According to r2SCAN, the 197Au Mössbauer effect in SrMg<sub>2</sub>Au<sub>2</sub>In [#164] has an electric quadrupole splitting at the gold nucleus of 0.81 mm/s, an Au-site V<sub>zz</sub> of 7.66 ×10²¹ V/m² and an EFG asymmetry (Au) of 0.00.

According to r2SCAN, the 197Au Mössbauer effect in YAu<sub>2</sub>Zn<sub>2</sub>Ga [#164] has an electric quadrupole splitting at the gold nucleus of 1.99 mm/s, an Au-site V<sub>zz</sub> of 18.7 ×10²¹ V/m² and an EFG asymmetry (Au) of 0.00.

At the r2SCAN level, the 193Ir Mössbauer spectrum of KRuIrO6 [P312] shows an electric quadrupole splitting at the iridium nucleus of 2.39 mm/s, an Ir-site V<sub>zz</sub> of 15.5 ×10²¹ V/m² and an EFG asymmetry (Ir) of 0.00.

At the r²SCAN+rVV10 level, the 193Ir Mössbauer spectrum of Y6IrCl10 [P-1] shows an electric quadrupole splitting at the iridium nucleus of 7.55 mm/s, an Ir-site V<sub>zz</sub> of 48.8 ×10²¹ V/m² and an EFG asymmetry (Ir) of 0.14.